Simulation summary

A freestanding (111) thin film (t = 1.36 nm) of Pt (platinum) [Fm-3m] (thickness of 6 atomic planes) was studied in RPBE on rescaled PBEsol geometries, where its g(E<sub>F</sub>), electronic density of states per atom at the Fermi level equals 2.13 states/(eV atom).
A freestanding (111) thin film (t = 0.71 nm) of Au (gold) [Fm-3m] (thickness of 3 atomic planes) was studied in PBEsol + non-self-consistent spin-orbit coupling on rescaled r²SCAN geometries, where its g(E<sub>F</sub>), electronic density of states per atom at the Fermi level equals 0.346 states/(eV atom).
Within r²SCAN on PBEsol geometries, silicon atoms randomly occupying tungsten lattice sites in W<sub>2</sub>N (ditungsten nitride) [I4<sub>1</sub>/amd] (concentration 9% on the tungsten sublattice, 6.2 per 100 sites overall) (remark: many defects may have changed form on relaxing) is found to have a g(E<sub>F</sub>), electronic density of states per atom at the Fermi level of 0.43 states/(eV atom).
Within r²SCAN on PBEsol geometries, randomly placed Si vacancies in NiSi [Pnma] (3.1 per 100 lattice sites, or 6% of the Si sites) (remark: a cell changed shape, which a film might not allow) is found to have a g(E<sub>F</sub>), electronic density of states per atom at the Fermi level of 0.26 states/(eV atom).
Within PBEsol + non-self-consistent spin-orbit coupling on rescaled r²SCAN geometries, a freestanding (111) thin film (t = 1.11 nm) of Ir (iridium) [Fm-3m] (5 layers of atoms, upper face decorated with ordered fluorine adatoms at an areal density of 7.8 nm⁻²) is found to have a density of states at the Fermi energy per conductor atom of 1.18 states/(eV atom).
Within PBEsol, zirconium atoms randomly occupying aluminum lattice sites in Al<sub>3</sub>Zr (zirconium trialuminide) [I4/mmm] (D0₂₃-type, 2.9 in every 100 lattice sites, corresponding to 4% of the aluminum sites) is found to have a g(E<sub>F</sub>), electronic density of states per atom at the Fermi level of 0.34 states/(eV atom).
amorphous-phase Mo<sub>65</sub>C<sub>35</sub> (generated by melt quenching) was studied in PBEsol (remark: some light atoms bonded to each other; a learned potential made the glass), where its electronic DOS N(ε<sub>F</sub>) per atom equals 0.56 states/(eV atom).
Within RPBE on rescaled r²SCAN geometries, a freestanding (111) thin film (t = 0.67 nm) of Ta (tantalum) [Im-3m] (thickness of 7 atomic planes) (remark: functionals differ widely on its moments) is found to have a g(E<sub>F</sub>), electronic density of states per atom at the Fermi level of 1.24 states/(eV atom).
Within r2SCAN, an unsupported Ø 0.62 nm nanowire with [0001] axial orientation, made of TaN (tantalum nitride) [P-6m2] (8 atoms per unit cell, composition Ta<sub>4</sub>N<sub>4</sub>) (remark: partly reconstructed from the ideal cut; magnetic here, unlike the bulk, perhaps spuriously) is found to have a g(E<sub>F</sub>), electronic density of states per atom at the Fermi level of 0.178 states/(eV atom).
Within r²SCAN on PBEsol geometries, aluminum atoms randomly occupying ruthenium lattice sites in Al<sub>3</sub>Ru<sub>2</sub> [I4/mmm] (concentration 30% on the ruthenium sublattice, 12.0 per 100 sites overall) is found to have a g(E<sub>F</sub>), electronic density of states per atom at the Fermi level of 0.23 states/(eV atom).
Within PBEsol, silicon atoms randomly occupying iridium lattice sites in IrSi (iridium monosilicide) [Pnma] (concentration 12% on the iridium sublattice, 6.0 per 100 sites overall) (remark: a cell changed shape, which a film might not allow) is found to have a g(E<sub>F</sub>), electronic density of states per atom at the Fermi level of 0.23 states/(eV atom).
Within LDA on PBEsol geometries, site-exchange disorder in AlY [Cmcm] (chemical long-range order 0.00 on a scale from 0 for random to 1 for ordered) (remark: even the perfect host changes shape in PBEsol, so it may not keep this structure; the lattice partly rebuilt itself on relaxing; a cell changed shape, which a film might not allow) is found to have a g(E<sub>F</sub>), electronic density of states per atom at the Fermi level of 0.86 states/(eV atom) and a total energy per atom referenced to the perfect lattice of 0.118 eV atom⁻¹.